Simulation summary

Crystal & System & Theory & Remark & Distortion energy of the surface on adsorption [eV] & Deformation energy of the adsorbate [eV] & Interaction energy of the deformed adsorbate and surface [eV] & non-local dispersion part of the adsorption energy [eV] \\
\hline
Mo(NMe2)4 adsorbed on dried amorphous SiO2, with strained, exposed Si and 1.4 free OH per nm² & molecularly adsorbed at 0.69 per nm² & r²SCAN+rVV10 & the program warned about an electronic state; not fully relaxed; one small patch, and a learned potential made the glass; the surface is metastable, as it has a lower form; at best metastable, as a reacted form is lower in r2SCAN+rVV10 & 3.78 & 2.12 & -8.23 & -0.86 \\